## (101) tetragonal Fe3 Ta2 Zr1 surface (P4/mmm), 11.6 Å film
mTASK results
magnetization M: 0.58 μ_B/atom

## trigonal Hf2 S4 Se2 Zr1 (P3m1)
DSH results
calculated largest spacing between adjacent energy levels near the Fermi level: 1.476 eV
calculated energy gap between occupied and unoccupied states: 1.476 eV